Q: What does DFT (LDA) give for a neutral C-on-N antisite (C_N) in CNZr₂ [P4/nmm, tetragonal] (32-atom simulation cell)?
A: The average DOS within approximately ±0.4 eV of the Fermi level is 0.201 states/eV per atom.

Q: What does DFT-r2SCAN give for a neutral Ti-on-Cr antisite in TiCrC2 [R-3m] (28-atom cell)?
A: The average DOS within approximately ±0.4 eV of the Fermi level is 0.484 states/eV per atom.

Task: estimate the DFT-PBE result for CaZn2Si2 [Imm2].
Answer: average DOS within approximately ±0.4 eV of the Fermi level 0.241 states/eV per atom

Q: What does DFT-PBE give for a Si atom occupying a Ge lattice site (Si_Ge) in Al₂Ge₂La [P-3m1, trigonal] (1/12 substitution)?
A: The average DOS within approximately ±0.4 eV of the Fermi level is 0.375 states/eV per atom.